* a-InZnO (In:Zn = 2:1), In atom (with a share of the trapped electrons; neighbours O at 2.09, 2.14, 2.17 and 2.31 Å; nearest metal In at 2.83 Å; 2.7 Å from the defect) at interstitial H (charge -1; as a hydroxyl; nearest metals Zn at 2.4 Å, In at 2.6 Å, In at 2.7 Å, Zn at 2.8 Å and In at 2.9 Å): HSE06 ΔSCF on r²SCAN geometries (remark: not checked against measurements; a learned potential made the glass; it may ionize in a larger cell; metals trap two of the electrons, and in HSE06 such forms are almost never as stable as charge +1; includes a lasting rearrangement of the glass; without the cell's charged background, about 0.2 eV higher per unit of positive charge) ΔE_B(In 3d) with respect to the pristine-film In average -0.42 eV